DFT results

1. BeCoI4 (I-4, no. 82): DFT-HSE06 magnitude of the largest Co magnetic moment within atomic spheres 2.61 μ_B